## GeZr<sub>2</sub> [P4/nmm, No. 129]
PBEsol results
remark: without LO-TO splitting
highest Γ-point phonon frequency: 253 1/cm

## GeSiCSn [P-4m2]
HSE06 results
V/N: 18 Å³ per atom

## AuPbBi [F-43m]
PET-OMAD-S (machine-learned potential) results
V/N: 28 Å³ per atom

## Pb2SBr2 [R-3m]
SCAN+rVV10 results
E<sub>f</sub>: -0.9 eV/atom

## Zn6ZrO8 [Fm-3m]
r2SCAN results
V/N: 11 Å³ per atom

## CuGe2Bi3 [Imm2]
r2SCAN results
remark: without LO-TO splitting
highest Γ-point phonon frequency: 198 1/cm

## AsIn<sub>4</sub>Sb<sub>3</sub> [Pmm2, No. 25]
PET-OMat-S (machine-learned potential) results
average lattice thermal conductivity at 300 K: 8.251 W m-1 K-1
average lattice thermal conductivity of the isotopically pure crystal at 300 K: 8.273 W m-1 K-1

## BaF<sub>6</sub>Te [C2/m, No. 12]
PBEsol results
remark: doubtful
static dielectric constant: 8

## IrZn6 [Fm-3m]
rSCAN results
computed electronic band gap: 0.0 eV

## α-stannous selenide [Pnma, No. 62], uniaxial ε_[100] = +1.6%, ε<sub>⊥</sub> = 0
r2SCAN+rVV10 results
remark: without LO-TO splitting
highest Γ-point phonon frequency: 192 1/cm

## C<sub>3</sub>Nb<sub>4</sub>Ta<sub>2</sub> [P-3m1, No. 164]
r2SCAN results
E<sub>f</sub>: -0.7 eV/atom

## CaZn3O4 [P-4m2]
PBEsol results
E<sub>f</sub>: -1.8 eV/atom